tetragonal Ga6P2As3Sb [P-4m2], (001) plane strained biaxially by +3%, remaining dimensions unchanged by SevenNet-0 (machine-learned potential) (remark: without LO-TO splitting) → highest zone-center phonon 307 cm-1